DFT results

## Sn2BF7 (#62)
r2SCAN+rVV10 results
me*: 0.84 m_0

## CuPdFe (#12)
DFT (r2SCAN) results
11 component of the elastic stiffness tensor in Voigt notation: 250 GPa
12 component of the elastic stiffness tensor in Voigt notation: 149 GPa
13 component of the elastic stiffness tensor in Voigt notation: 112 GPa
22 component of the elastic stiffness tensor in Voigt notation: 219 GPa
23 component of the elastic stiffness tensor in Voigt notation: 157 GPa
33 component of the elastic stiffness tensor in Voigt notation: 246 GPa